DFT results

At the PW91 level, NbC (P63/mmc) shows a density of states within about 0.2 eV of the Fermi level of 0.467 states/eV per atom and a mean Fermi velocity of 5.772 10⁵ m/s.
According to DFT (r2SCAN), Be2Si (Fm-3m) (+1% biaxial strain in the (001) plane, other dimensions held) has a density of states within about 0.2 eV of the Fermi level of 0.121 states/eV per atom, an energy relative to the unstrained cell of 1.644 meV/atom and a mean in-plane stress, positive in tension of 2.161 GPa.
According to DFT (PBEsol), NiAuPb4 (I422) has a density of states within about 0.2 eV of the Fermi level of 0.559 states/eV per atom.
At the DFT (PBE) level, Ni3Cu (Cmmm) shows a density of states within about 0.2 eV of the Fermi level of 1.281 states/eV per atom, a mean Fermi velocity of 2.714 10⁵ m/s, a spin polarisation near the Fermi level of -66.69 % and a largest spin moment on one atom of 0.589 μB.